HSE06 on r2SCAN geometries predicts that an O atom (bonded to 3 In and 1 Ga; 3.16 Å from the defect) at an O vacancy holding one H (charge +1; as H on metal; the missing O was bonded to 2 Ga; nearest metals Ga at 1.8 Å, Ga at 2.0 Å, Ga at 2.7 Å, In at 3.3 Å and In at 3.6 Å) in amorphous oxide of In and Ga in the atomic ratio 1:2 (remark: such values missed their lab check; a learned potential made the glass) has a quadrupole coupling C_Q of ¹⁷O of 1.56 MHz.

DFT-r2SCAN gives an O atom (bonded to 1 In and 3 Zn; 3.94 Å from the defect) at an O vacancy (charge +2; the missing O was bonded to 2 In and 2 Zn; nearest metals Zn at 2.3 Å, Zn at 2.4 Å, In at 2.4 Å, In at 2.7 Å and Zn at 2.9 Å) in amorphous oxide of In and Zn in the atomic ratio 1:5 (remark: such values missed their lab check; a learned potential made the glass) a quadrupole coupling C_Q of ¹⁷O of -3.35 MHz and a field-gradient asymmetry η of 0.60.

HSE06 on r2SCAN geometries predicts that an O atom (bonded to 3 Ga at 1.88 to 1.96 Å) in amorphous oxide of In and Ga in the atomic ratio 1:5 (pristine structure from quench run 6) (remark: such values missed their lab check; a learned potential made the glass) has a quadrupole coupling C_Q of ¹⁷O of 5.92 MHz.

DFT-r2SCAN gives an O atom (bonded to 2 Ga and 1 Zn; 2.70 Å from the defect) at interstitial H (charge -1; as H on metal; nearest metals Ga at 1.5 Å, Zn at 2.0 Å, Ga at 3.0 Å, Ga at 3.3 Å and Ga at 3.3 Å) in amorphous Ga-Zn oxide (Ga:Zn = 5:1) (remark: such values missed their lab check; a learned potential made the glass; usually not the lowest form at this charge; includes a lasting rearrangement of the glass) a quadrupole coupling C_Q of ¹⁷O of 5.99 MHz and a field-gradient asymmetry η of 0.63.